LDA predicts that Ni2IrRuSi8 (P4/mmm) has a volume per atom of 14 Å³/atom.

PET-OMAD-S+D3(BJ) (machine-learned potential) gives ZrSe2Br2 (C2/m) a wavenumber of the lowest-lying optical phonon at the Brillouin zone centre (negative if imaginary) of 60.06 cm^-1.

PET-OMAD-S (machine-learned potential) predicts that Y2GeS (R-3m) has a wavenumber of the lowest-lying optical phonon at the Brillouin zone centre (negative if imaginary) of 137.3 cm^-1.

PBEsol+D3 predicts that TlPbRbBr6 (P312) (remark: doubtful: it relaxed to a cell whose proportions differ from the given one's by over 8%) has a hole effective mass mh* harmonically averaged over directions of 1.729 m_e.